First-principles data

According to LDA, CaTiPb2O6 (F-43m) has a volume per atom of 13.0 Å3/atom.

According to MACE-MPA-0 (machine-learned potential), Na2YLaTe4 (P2/m) has a formation energy per atom of -1.40 eV per atom.

At the SG4 level, MgHg3Se4 (C2/m) shows a volume per atom of 23.1 Å3/atom.

According to GGA-PBEsol, GaIr2Fe4Si (P-4m2, No. 115) has a formation energy per atom of -0.29 eV per atom.